Task: estimate the r2SCAN+rVV10 result for Pnma Cr3C(011) on Pnma LaBO3(100).
Answer: shortest distance across 2.03 Å and interface dipole 1.54 eV

Q: What does dielectric-dependent PBE0 give for amorphous Hf0.7Si0.3O1.71N0.19/4H-SiC (remark: a learned potential made the glass)?
A: The theoretical insulator gap is 6.13 eV.

Q: What does r2SCAN+rVV10 give for Fm-3m DyH2(110) on Ibam Ba2ZnBi2(011) (remark: this method failed a lab check: work of separation)?
A: The work of separation is 0.996 J/m².

Task: estimate the r2SCAN+rVV10 result for Mo2C(110) (ζ-Fe2N type) covered by Ag(111).
Answer: work of separation 2.58 J/m², work of adhesion (at most twice the metal's surface energy) 2.48 J/m², contact angle 0 degrees and spacing 2.08 Å

Q: What does r2SCAN+rVV10 give for bilayer ZrTe5?
A: The normal stiffness is 42.1 GPa/nm, the shear stiffness is 5.17 GPa/nm and the gap between the layers' outermost nuclei is 2.05 Å.

Q: What does r2SCAN+rVV10 give for Ti(0001) on Bi2Ru2O7(100)?
A: The work of separation is 6.44 J/m², the shortest distance across is 1.83 Å and the contact potential is 0.451 eV.

Q: What does r2SCAN+rVV10 with HSE06 band edges give for Fm-3m Cu(110) on Pnma P2O5(100) (remark: this method failed a lab check: a barrier's change between two metals on one substrate)?
A: The electron barrier is 0.615 eV and the hole barrier is 6.99 eV.

Task: estimate the r2SCAN+rVV10 with HSE06 band edges result for the NaInSe2(10-14)/Cs2HgO2(110) heterojunction.
Answer: valence offset (film less substrate) 0.726 eV and conduction offset (film less substrate) -0.900 eV

Q: What does r2SCAN+rVV10 give for TiVS4 in bilayer form (remark: this method failed a lab check: work of separation)?
A: The work of separation is 0.346 J/m².

Q: What does r2SCAN+rVV10 give for PrOBr(001) on Ge(110), coincidence cell 4?
A: The work of separation is 0.255 J/m², the shortest distance across is 3.04 Å and the interface dipole is 0.0430 eV.

Task: estimate the r2SCAN+rVV10 with HSE06 band edges result for F-43m GaAs(111)A on P-3m1 SrZn2P2(0001), fit 2.
Answer: valence offset (film less substrate) 0.170 eV and conduction offset (film less substrate) 0.0304 eV

Task: estimate the r2SCAN+rVV10 result for P63/mmc CuS(0001) on F-43m BeSe(111)A.
Answer: shortest distance across 2.40 Å

Q: What does r2SCAN+rVV10 give for Pa(101) on NdSe(100)?
A: The work of separation is 1.72 J/m², the shortest distance across is 2.95 Å and the contact potential is 1.05 eV.

Q: What does HSE06 with spin-orbit coupling where it matters, averaged at 300 K, over all directions give for orthorhombic antiperovskite Ca3AsN?
A: The mean hole mass in HSE06 is 0.47 mₑ.

Q: What does r2SCAN+rVV10 give for Fm-3m Pt(100) on R-3m CaCN2(01-12) (remark: this method failed a lab check: work of separation)?
A: The work of separation is 1.32 J/m².

Q: What does r2SCAN+rVV10 give for Pd(100) on Y3Ge5(011)?
A: The work of separation is 3.72 J/m², the shortest distance across is 2.43 Å and the contact potential is 0.599 eV.